Computed values

Crystal, Case, Method, Remark, ¹⁷O NMR quadrupolar coupling parameter C_Q [MHz], Quadrupolar asymmetry parameter ηQ
amorphous InGaZnO4 of low density (5.53 g/cm³), "O atom (bonded to 1 In, 1 Ga and 1 Zn; to 2 In and 1 Zn without the defect; 1.89 Å from the defect) at an O vacancy (charge +2; the missing O was bonded to 2 In, 1 Ga and 1 Zn; nearest metals Ga at 2.0 Å, Zn at 2.0 Å, In at 2.2 Å, In at 2.7 Å and In at 2.8 Å)", r²SCAN, such values missed their lab check; a learned potential made the glass, 5.40, 0.31